Computed values

HgBeO2 (P21) was studied in r2SCAN+rVV10, where its net moment equals 0.00 μB per atom.